Computed values

crystal & case & theory & remark & result \\
\hline
InMe3 adsorbed on hydroxylated monoclinic HfO2(-111), with 2.3 terminal OH, 2.3 bridging OH and 2.3 H2O per nm² & adsorbed as the whole molecule, 0.76 per square nanometre & HSE06-D3//r2SCAN+rVV10 & not checked against measurements; a bond of the surface opens & adsorption energy (negative if bound) -1.16 eV \\
atomic Cl adsorbed on GaAs(100)-(2×2), ending in As dimers with one H each & surface concentration 0.78E14 cm-2 & RPBE-D3//r2SCAN+rVV10 & not checked against measurements; a bond of the surface opens & adsorption energy (negative if bound) -2.11 eV; E(adsorbate/surface) − E(surface) − ½E(Cl$_{2}$) -0.81 eV \\
C$_{2}$H$_{2}$ on clean Ru(0001) & adsorbed as the whole molecule, 0.99 per square nanometre & RPBE & the same calculation in r2SCAN+rVV10 missed its lab check & adsorption energy (negative if bound) -2.46 eV \\
MgCp2 adsorbed on hydroxylated monoclinic ZrO2(-111), with 4.5 bridging OH per nm² & coverage 0.75 per nm², intact & rev-vdW-DF2//r2SCAN+rVV10 & not checked against measurements; partly dissociated, with a bond stretched by over 18%; a bond of the surface opens & adsorption energy (negative if bound) -1.39 eV \\